First-principles data

When a Hf-for-Ta substitution (Hf_Ta) in NiTa₃ (Pm-3n) (substitution level 1/24) is calculated with rVV10, the DOS within ~0.4 eV of EF is 0.965 states/eV per atom.
When a thin (100)-oriented layer of Rh₈Ru (approximately 8 Å thick, {110} in cubic notation, with cobalt replacing the outermost rhodium) is calculated with PBEsol, the net magnetization is 0.8 μB per atom.
When a vanadium-for-Cr substitution (next to 5 Cr and 7 Ga) in Ga₄Cr₃ (C2/m) (substitution level 1/18) is calculated with r2SCAN, the a is 9.995 Å, the lattice parameter b is 7.818 Å, the cell parameter along the c axis is 7.757 Å, the mean distance between the dopant and its 12 nearest neighbours is 2.647 Å and the change in average atomic volume is 0.412 %.
When a (10-10)-oriented PdCo₅ surface (P-3m1) (13.1 Å slab) is calculated with HSE06 (remark: doubtful: it includes the strain energy of another functional's geometry), the E_surf is 1.4 J m-2.